karrooite (magnesium dititanate), substitutional Nb on the Ti site by r2SCAN with HSE06 band edges (remark: further charges may be stable) => emission width at 300 K (hole capture at charge 0) 0.51 eV
CuBeGaSe₃ in Cm, monoclinic, substitutional vanadium on the Cu site by r2SCAN with HSE06 band edges (remark: further charges may be stable) => emission width at 300 K (hole capture at charge 0) 0.22 eV